With r2SCAN+rVV10, we obtain for polar orthorhombic (Pca21) HfO2 with Ta on 12.5% of the cation sites and N on 6.25% of the anion sites (stress-free, one quasi-random Hf28Ta4O60N4 cell) a mean Born dynamical charge of Ta of 6.06 e, a mean Born dynamical charge of Hf of 5.25 e, a mean Born dynamical charge of O of -2.64 e and a mean Born dynamical charge of N of -3.18 e.